At the PBEsol ΔSCF on r2SCAN+rVV10 geometries level, a surface Al atom (bonded to 5 O, and to F of the adsorbate; 1.3 Å below the adsorbate-free surface's top heavy atom; one of 2 alike) beside reacted SnF4 (split into F3HOSn (with OH from the slab, on O) and F (on Al)) on hydroxylated α-Al2O3(0001) surface with 15.3 bridging OH groups per nm² (coverage 0.73 per nm²) (remark: its lab check passed, but had no case like this; its calibration, in a metal, may not carry over; other products may be lower) shows an Al 2p3/2 core-level binding energy (CLBE, from the surface's pre-adsorption vacuum level, aligned to one measured peak) of 77.70 eV.